G-phase Hf$_{6}$Pd$_{16}$Si$_{7}$ by r²SCAN → volume 15 Å³ per atom